* LaHfP2 in R-3m: PBEsol lattice parameter along the a axis 3.876 angstrom, lattice constant c 19.61 angstrom, density 7.409 g cm⁻³, average nearest-neighbor distance ⟨dNN⟩ 2.711 angstrom
* CdKRbO2 in I4mm, tetragonal: MACE-MPA-0+D3(BJ) (machine-learned potential) heat of formation -1.22 eV per atom
* Ce2CoRuSi2 in P-4m2: r2SCAN density of states N(E) averaged over approximately EF ± 0.2 eV 0.833 states/eV per atom, near-EF spin polarization 50.91 %, maximum local spin moment 0.879 μB
* Cu5Ni6Ir in Immm, orthorhombic: r2SCAN (remark: doubtful) volume per atom 11.2 Å³/atom
* In2Sr6O in Fm-3m, cubic: MS-B86bl density of states N(E) averaged over approximately EF ± 0.2 eV 1.151 states/eV per atom
* CuPdAsO in P4/nmm, tetragonal: r2SCAN volume per atom 16.5 Å³/atom
* MnPdHf in I4mm, tetragonal: PET-OMat-S (machine-learned potential) (remark: not the ground state) compression modulus 113 GPa
* AlCuF6 in R-3, rhombohedral: WC calculated bandgap energy 1.01 eV
* Hf2S3 in C2/m: PBEsol compression modulus 91 GPa
* Zn2Rh3Sb in P-3m1, trigonal, -2.4% uniaxial strain along [11-20]: r2SCAN volume per atom 14.5 Å³/atom
* BaMn2PSb in I4mm, spins alternating (110) planes: MVS net magnetization 0.01 Bohr magnetons per atom
* CoWAs2 in P63/mmc: r²SCAN-L density of states N(E) averaged over approximately EF ± 0.2 eV 0.533 states/eV per atom